First-principles data

At the optB88-vdW+SOC level, Mn2P (P4/nmm) (remark: not the ground state) shows a density of states within about 0.2 eV of the Fermi energy of 0.851 states/eV per atom, a largest atomic spin magnetic moment of 2.757 μ_B and a magnitude of the largest atomic orbital magnetic moment of 0.027 μ_B. In experiments on Mn2P (hexagonal, P-62m), the ordered moment is 1.68 μB (for Mn, 4.2 K, Mn II site).
According to PET-MAD-S 1.6 (machine-learned potential), Cu2AgAsSe4 (I-42m) has an elastic tensor component C44 of 22.82 GPa, a Poisson's ratio (Voigt–Reuss–Hill average) of 0.366, a longitudinal sound velocity v_l (polycrystalline) of 3.846 km/s, a transverse acoustic velocity v_T in polycrystalline form of 1.767 km/s and a Debye temperature from elastic constants of 209.1 K.
According to GGA-PBEsol, LuTeCl (P4/nmm) (on the lattice of CeTeCl) (remark: without LO-TO splitting) has a top zone-centre optical mode of 239 cm⁻¹.
At the GGA-PBEsol level, Li4Al4Si3Ge (P-43m) shows an average volume per atom of 17 A^3/atom.